PBE+D4 run on BAlAsBi (space group R3m), (11-20) surface, 3.9 Å film finished: electron affinity = 3.85 eV
vdW-DF2 run on SnSb2Te4 (space group #166), isolated sheet, 2-layer-thick film finished: electron affinity = 4.43 eV
SCAN run on Sb4Se3Te3 (space group C2/m), sheet, 2 layers finished: electron affinity = 4.70 eV
HSE06@PBE run on ordered GaAs0.8Sb0.2(100) surface (space group #44), 8.2 Å thick layer finished: electron affinity = 3.70 eV